Cs2NdP5O15 (space group Cc) by DD-r²SCANH (remark: 4f levels left out) -> calculated bandgap energy 9.7 eV
Sb3Te2 (space group P-3m1) by r²SCAN+rVV10 -> net spin moment 0.0 μ_B/atom
NaBaB12 (space group Fm-3m), (111) surface plane by r2SCAN meta-GGA -> γ_surf 1.8 J/m²
BaSi (space group Cmcm) by r2SCAN meta-GGA -> net spin moment 0.0 μ_B/atom